Calculated properties

formula  symmetry  system  method  remark  ΔE_sub [eV]
monoclinic As4CaY2Zr  #10  substitutional silicon on the arsenic site (next to 1 Ca, 3 Y and 2 Zr), 1 in every 16 substituted  HSE06  doubtful: it includes the strain energy of another functional's geometry  2.3
tetragonal AgGe2PdSr  #119  substitutional cobalt on the palladium site, 1 in every 5 substituted  r2SCAN  -  1.3
CaLaPt4Sn2  P-6m2  Cd substituting for Sn, 1 in 8  r2SCAN  -  0.5
orthorhombic InN3ScY  #59  substitutional tin on the indium site, 1 in every 8 substituted  MACE-MPA-0 (machine-learned potential)  -  0.5
Pd3S  Cmcm  P substituting for S, 1 in 8  HSE06  -  -0.6
orthorhombic BNi  #63  substitutional gallium on the nickel site, 1 in every 12 substituted  PBEsol  -  2.8
kesterite Cu2GeS4Zn  -  substitutional phosphorus on the zinc site, 1 in every 5 substituted  HSE06  -  4.1
orthorhombic CaSb2  #70  substitutional gallium on the antimony site (next to 4 Ca and 8 Sb), 1 in every 16 substituted  PBEsol  -  0.4
delta-Pd2Al3  P-3m1  Rh substituting for Al (6-fold site), 1 in 27  PBEsol  -  2.3
cubic CaIn5O8  #216  substitutional lead on the indium site (4-fold site), 1 in every 20 substituted  TM  doubtful: it includes the strain energy of another functional's geometry  0.1
trigonal Co8Nb2TaTi  #156  substitutional platinum on the cobalt site (site 4 of 4), 1 in every 24 substituted  SevenNet-l3i5 (machine-learned potential)  -  -0.5
LiCd2AlSe4  I-4  Zn substituting for Al, 1 in 5  PBEsol  -  2.0
tetragonal As2ScY2  #127  substitutional aluminum on the arsenic site, 1 in every 12 substituted  PBEsol  -  2.4
rhombohedral AlIn3O8Zn2  #166  substitutional tin on the indium site, 1 in every 6 substituted  PBEsol  -  0.6
hexagonal GeIr2Mg4Si  #187  substitutional bismuth on the germanium site, 1 in every 4 substituted  PET-MAD-S 1.6 (machine-learned potential)  -  1.6
hexagonal GaInO3  #194  substitutional beryllium on the gallium site, 1 in every 6 substituted  HSE06  doubtful: it includes the strain energy of another functional's geometry  2.1
tetragonal Al7AuSr2  #99  substitutional zinc on the aluminum site (site 1 of 5), 1 in every 28 substituted  PBEsol  -  0.0
MgAl2GeN4  Pm  S substituting for N (next to 1 Al, 1 Ge and 2 Mg), 1 in 16  optB88-vdW  doubtful: it includes the strain energy of another functional's geometry  2.5
beta-Ga2Se3  #9  substitutional iridium on the gallium site (site 1 of 2), 1 in every 12 substituted  r2SCAN  -  3.2
NiAg7  Fm-3m  Cd substituting for Ag (next to 12 Ag), 1 in 28  vdW-DF3-opt2  doubtful: it includes the strain energy of another functional's geometry  -0.2
monoclinic AsNa2Tl  #11  substitutional lithium on the sodium site (next to 4 As, 5 Na and 3 Tl), 1 in every 24 substituted  SOGGA  doubtful: it includes the strain energy of another functional's geometry  -0.3
La2Cu2O5  P42/m  Ba substituting for La, 1 in 8  WC  doubtful: it includes the strain energy of another functional's geometry  2.8
YCuIn  P31m  Zn substituting for Cu (next to 3 In and 6 Y), 1 in 9  MACE-MPA-0 (machine-learned potential)  -  -0.1
L21 Co2FeGe  -  substitutional zinc on the iron site, 1 in every 8 substituted  PET-OMat-S (machine-learned potential)  -  0.0
hexagonal NSnTi2  #194  substitutional lead on the tin site, 1 in every 8 substituted  OFR2  doubtful: it includes the strain energy of another functional's geometry  0.6
famatinite (Cu3S4Sb)  -  substitutional palladium on the antimony site, 1 in every 4 substituted  HSE06  doubtful: it includes the strain energy of another functional's geometry  1.7
Hg2Zn3S3Se2  R3m  I substituting for Se (site 1 of 2), 1 in 8  LDA  doubtful: it includes the strain energy of another functional's geometry  0.6
LuSBr  Pmmn  I substituting for S, 1 in 8  r²SCAN+rVV10  -  2.6
Ti2TaMoCo8  Pmm2  Mg substituting for Ti (next to 12 Co, 2 Ta and 2 Ti), 1 in 4  PBEsol  -  1.1
hexagonal PSr  #189  substitutional sulfur on the phosphorus site (site 1 of 2), 1 in every 18 substituted  PBEsol  -  -0.7
monoclinic Ba2S4V  #11  substitutional chromium on the vanadium site, 1 in every 4 substituted  PBEsol  -  0.9
Y5Si3  P63/mcm  Ti substituting for Y (15-fold site), 1 in 20  vdW-DF2  doubtful: it includes the strain energy of another functional's geometry  1.3